First-principles data

Task: estimate the binary-encounter-Bethe (BEB) theory on G0W0 levels//ωB97X-D3(BJ) result for gaseous HfF3(OH) (name: trifluoro(hydroxo)hafnium) (remark: not checked against measurements).
Answer: total ionisation cross section σ$_{ion}$ for 200 eV electrons 8.27 Å², total ionisation cross section σ$_{ion}$ for 500 eV electrons 5.40 Å² and total ionisation cross section σ$_{ion}$ for 1000 eV electrons 3.42 Å²